Calculated properties

With hybrid DFT (HSE06), we obtain for a substitutional nitrogen impurity (N_O) in amorphous InGaZnO4 (at an O site originally bonded to Ga at 1.83 Å, In at 2.11 Å, In at 2.18 Å, In at 2.27 Å) (remark: a learned potential made the glass; not checked against measurements, and a related check on crystals missed; a single hole may be bound too weakly; one site in one model) a donor level (+/0) below E_c of 0.60 eV, an acceptor level (0/-) below E_c of 1.22 eV, a donor level (+/0) above E_v of 1.88 eV and an acceptor level (0/-) above E_v of 1.26 eV. With hybrid DFT (HSE06), we obtain for interstitial O in amorphous Ga2O3 (at a site where it rests at charge 0 as a peroxide ion, with O bonded to Ga at 1.97 Å, Ga at 2.01 Å, and O bonded to Ga at 1.88 Å, Ga at 2.12 Å) (remark: a learned potential made the glass; not checked against measurements, and a related check on crystals missed; the RPA puts such levels lower in energy; one site in one model) a transition level (0/2-) below E_c of 1.82 eV.